{"formula": "SrAl₂C₂", "sg": "No. 164", "case": "(011̄2) slab", "xc": "r2SCAN", "specific surface energy [J/m²]": 1.25}
{"formula": "PdHfTi2S6", "sg": "Cm", "case": "(010) surface", "xc": "r2SCAN", "specific surface energy [J/m²]": 0.50}
{"formula": "CsTaSb₂", "sg": "No. 122", "case": "(111) slab", "xc": "r²SCAN+rVV10", "remark": "may be polar", "specific surface energy [J/m²]": 0.52}
{"formula": "NaNbTe2", "sg": "P21/m", "case": "(10-1) surface", "xc": "r²SCAN+rVV10", "specific surface energy [J/m²]": 0.38}
{"formula": "Al₂CS", "sg": "No. 26", "case": "(010) slab", "xc": "r2SCAN", "specific surface energy [J/m²]": 0.63}
{"formula": "ThCu2Si2", "sg": "I4/mmm", "case": "(103) surface", "xc": "r2SCAN", "specific surface energy [J/m²]": 1.29}
{"formula": "LaYCdSe₄", "sg": "No. 74", "case": "(121) slab", "xc": "r²SCAN+rVV10", "specific surface energy [J/m²]": 0.64}
{"formula": "NdNiAl", "sg": "No. 189", "case": "(112̄1) slab, spin polarization neglected", "xc": "r2SCAN", "specific surface energy [J/m²]": 1.26}
{"formula": "LiZr₂O₂", "sg": "No. 166", "case": "(011̄8) slab", "xc": "r2SCAN", "specific surface energy [J/m²]": 0.85}
{"formula": "YHf2Re6", "sg": "Cmcm", "case": "(311) surface", "xc": "r2SCAN", "specific surface energy [J/m²]": 2.90}
{"formula": "Ti₂TaN₃", "sg": "No. 194", "case": "(101̄3) slab", "xc": "r2SCAN", "specific surface energy [J/m²]": 2.55}
{"formula": "RhHg₄", "sg": "No. 229", "case": "(310) slab", "xc": "r²SCAN+rVV10", "specific surface energy [J/m²]": 0.94}
{"formula": "CuAl₃PN₅", "sg": "No. 20", "case": "(101) slab", "xc": "r2SCAN", "specific surface energy [J/m²]": 2.30}
{"formula": "Li₇MgBi", "sg": "No. 156", "case": "(112̄0) slab", "xc": "r²SCAN+rVV10", "specific surface energy [J/m²]": 0.64}
{"formula": "Zr₂Ti₁₉Al₃₉", "sg": "No. 47", "case": "(010) slab", "xc": "r2SCAN", "specific surface energy [J/m²]": 1.90}
{"formula": "Hf₃GeSi₅", "sg": "No. 22", "case": "(131) slab", "xc": "r2SCAN", "specific surface energy [J/m²]": 1.56}
{"formula": "Tb4Zr2N5", "sg": "P-3m1", "case": "(01-12) surface", "xc": "r2SCAN", "specific surface energy [J/m²]": 1.38}
{"formula": "CoSb₂", "sg": "No. 14", "case": "(010) slab", "xc": "r2SCAN", "specific surface energy [J/m²]": 0.85}
{"formula": "Li₃VO₄", "sg": "No. 121", "case": "(112) slab", "xc": "r2SCAN", "specific surface energy [J/m²]": 0.79}
{"formula": "In₃GeO₆", "sg": "No. 36", "case": "(111) slab", "xc": "r2SCAN", "specific surface energy [J/m²]": 0.46}
{"formula": "Na₈Ca", "sg": "No. 139", "case": "(100) slab", "xc": "r2SCAN", "specific surface energy [J/m²]": 0.24}
{"formula": "La3NdNi4", "sg": "P3m1", "case": "(0001) surface", "xc": "r2SCAN", "specific surface energy [J/m²]": 0.44}
{"formula": "CaTa₈C₈", "sg": "No. 65", "case": "(010) slab", "xc": "r2SCAN", "specific surface energy [J/m²]": 0.57}
{"formula": "LaNd₃Ag₄Cl₁₆", "sg": "No. 81", "case": "(112) slab", "xc": "r²SCAN+rVV10", "specific surface energy [J/m²]": 0.41}
{"formula": "ScTaGe", "sg": "No. 189", "case": "(112̄1) slab", "xc": "r2SCAN", "specific surface energy [J/m²]": 1.81}
{"formula": "Ni₂CuSi", "sg": "No. 139", "case": "(112) slab, spin polarization neglected", "xc": "PBEsol", "specific surface energy [J/m²]": 1.73}
{"formula": "(SF₆)(F₂)", "sg": "No. 148", "case": "(011̄2) slab", "xc": "r²SCAN+rVV10", "specific surface energy [J/m²]": 0.09}
{"formula": "Zr₅In₇Al₅Sn₃", "sg": "No. 22", "case": "(101) slab", "xc": "LDA", "specific surface energy [J/m²]": 1.25}
{"formula": "Bi4SbS7", "sg": "Cm", "case": "(10-1) surface", "xc": "r²SCAN+rVV10", "remark": "perhaps lowered by a distortion", "specific surface energy [J/m²]": 0.36}
{"formula": "CoPt₂", "sg": "No. 139", "case": "(103) slab", "xc": "r2SCAN", "specific surface energy [J/m²]": 1.81}
{"formula": "Ti₆C₄Sb₃", "sg": "No. 187", "case": "(0001) slab", "xc": "r2SCAN", "specific surface energy [J/m²]": 0.04}
{"formula": "Sr₃Sc₄O₉", "sg": "No. 146", "case": "(022̄7) slab", "xc": "r2SCAN", "specific surface energy [J/m²]": 1.23}